| formula | space group | case | functional | computed band gap [eV] |
|---|---|---|---|---|
| Ti₂GeO₆ | C2/c | - | hybrid DFT (HSE06) | 5.57 |
| L12 TaRh3 | Pm-3m | (111) surface, 11.1 Å film | hybrid DFT (HSE06) | 0.00 |
| Zr₂MoGe₆ | C222 | (001) facet, 20.6 Å thick layer | DFT-LDA | 0.00 |
| HfZrTa₂Si₂ | - | slab cut parallel to the (100) plane, ~8 Å thick, outermost Ta replaced by Mo | HISS | 0.00 |
| Sc₅PtNi₄ | P4/mmm | (101) facet, 9.3 Å thick layer | HISS | 0.00 |
| V₂Pt | Fmmm | - | optB88-vdW | 0.00 |
| Y₂Pt₆Si | C2/m | (100) facet, 9.3 Å thick layer | DFT (PBEsol) | 0.00 |
| LaSnSe | I4/mmm | - | hybrid DFT (HSE06) | 0.00 |
| BaSr | Fd3̄m | - | DFT (r2SCAN) | 0.00 |
| NiTeS2 | R-3m | (11-20) surface, 5.1 Å film | DFT (r2SCAN) | 0.00 |
| MgTi₂Mo | P4/mmm | (110) facet, 4.5 Å thick layer | optPBE-vdW | 0.00 |
| Au₄Ag₂Li₂Cd | C2/m | - | HISS | 0.00 |
| MnAl | Pm-3m | (110) surface, 14.4 Å film | DFT (PBEsol) | 0.00 |
| Ta₂RuN₃ | P6̄2m | - | DFT (PBEsol) | 0.00 |
| Mn₃PtS₈ | R3̄m | free-standing 2D crystal, 2 ML | r2SCAN+rVV10 | 0.62 |
| Pt₃TeS₅ | Cm | free-standing 2D crystal, 2 ML | HSE06+D3(BJ) | 1.00 |